First-principles data

acetone adsorbed on hydroxylated monoclinic ZrO2(-111), with 4.5 bridging OH per nm², adsorbed as the whole molecule, 0.75 per square nanometre by ωB97M-V//r2SCAN+rVV10 (remark: not checked against measurements; a bond of the surface opens) -> electronic adsorption energy ΔE<sub>ads</sub>, exothermic negative -1.35 eV
Rh1 Si1 [P2<sub>1</sub>3, #198], Si vacancy defect by PBEsol + dilute-defect thermodynamics (remark: not checked against measurements) -> low-temperature effective formation energy at exact stoichiometry 1.29 eV